Calculated properties

Kr [Pm-3n]
functional: SevenNet-l3i5+D3(BJ) (machine-learned potential)
minimum optical phonon frequency ω_min at the Γ point (imaginary modes negative): 14.47 cm-1

CsFrH2Pt [Cmcm]
functional: GGA-PBEsol
mean atomic volume: 25 Å^3/atom

Al2AsCuS2 [I-4m2]
functional: N12
electron effective mass: 0.34 m₀

In2CH2 [P-3m1]
functional: r²SCAN
remark: without LO-TO splitting
top zone-centre optical mode: 1802 cm-1

NbRh2Al3 [P4/mmm]
functional: GGA-PBEsol
N(E) within ~0.4 eV of EF: 0.380 states/eV per atom
frequency of the highest optical mode at Γ in the computed cell: 399.1 cm-1

AlRh2Si2 [P-3m1]
functional: HSE
N(E) within ~0.2 eV of EF: 0.204 states/eV per atom
VRH shear modulus G: 70.13 GPa
E_VRH: 186.9 GPa
C11: 274.9 GPa
C12: 101.6 GPa
C13: 145.9 GPa

AlAsCa [I4/mmm]
functional: GGA-PBEsol
remark: doubtful: the cell is unstable against strain in DFT
C11: 76.48 GPa
C12: 64.58 GPa
C13: 27.19 GPa
C33: 108.5 GPa
C44: 31.60 GPa

C15 Laves phase TaV2, +0.8% (111) biaxial strain
functional: HISS
N(E) within ~0.2 eV of EF: 1.023 states/eV per atom
total energy per atom referenced to zero strain: -0.290 meV atom⁻¹
average in-plane stress (tensile positive): 0.261 GPa

Ca6SnSe2S6 [Fm-3m]
functional: rev-vdW-DF2
remark: without LO-TO splitting
top zone-centre optical mode: 296 cm-1

A15 GeNb3, under uniaxial strain of -1.5% in the [001] direction
functional: GGA-PBEsol
N(E) within ~0.2 eV of EF: 1.329 states/eV per atom
total energy per atom referenced to zero strain: 1.393 meV atom⁻¹
uniaxial stress σ (positive in tension): -3.397 GPa

ClSbSe [C2/m]
functional: HSE06+D3
mean atomic volume: 28 Å^3/atom

CsPSn [R3m]
functional: evGW0@PBEsol
theoretical VBM–CBM gap: 0.9 eV

AsB4P2Sb [P3m1]
functional: WC
remark: without LO-TO splitting
top zone-centre optical mode: 782 cm-1

ZrTi2Ni3Si3 [P3m1]
functional: PET-OMat-S (machine-learned potential)
remark: without LO-TO splitting
top zone-centre optical mode: 351 cm-1

IrNi3Sc2 [R-3m]
functional: PET-OMat-S (machine-learned potential)
VRH shear modulus G: 64.95 GPa
E_VRH: 171.1 GPa
C11: 240.3 GPa
C12: 111.9 GPa
C13: 108.5 GPa
C33: 266.1 GPa

OPt3SSe3Te [Cm]
functional: r²SCAN
remark: doubtful: it includes the strain energy of another functional's geometry
ΔEf: -0.4 eV atom⁻¹

Y2IrRh [Fm-3m]
functional: GGA-PBEsol
ΔEf: -0.8 eV atom⁻¹

AuC8CuN6 [Cm]
functional: HISS
theoretical VBM–CBM gap: 4.9 eV

PbSe2Te2Zn3 [R3m], at the lattice parameters of HgZn3Se2Te2
functional: SCAN+rVV10
theoretical direct band gap: 1.124 eV

AuIn4Sb5 [Imm2], at the lattice parameters of In4GaSb5
functional: PET-OMAD-S (machine-learned potential)
remark: without LO-TO splitting
top zone-centre optical mode: 173 cm-1

MgLu3O [Pmmm]
functional: r²SCAN
density ρ: 8.830 g cm⁻³
mean nearest-neighbour (NN) spacing: 2.535 Å
a: 3.465 Å
lattice constant b: 4.568 Å
lattice constant c: 6.715 Å
mean bond length between the Lu site and its 2 nearest neighbours: 2.350 Å

ordered HgSn0.5Si0.5As2 [I-4]
functional: r²SCAN
minimum optical phonon frequency ω_min at the Γ point (imaginary modes negative): 24.07 cm-1

Al6P2AsSb3 [P3m1], -1.5% biaxial strain in the (11-20) plane
functional: GGA-PBEsol
total energy per atom referenced to zero strain: 4.553 meV atom⁻¹
average in-plane stress (tensile positive): -1.936 GPa

ILaNa2O6 [R-3], +2% (11-20) biaxial strain
functional: r²SCAN+rVV10
mean atomic volume: 14 Å^3/atom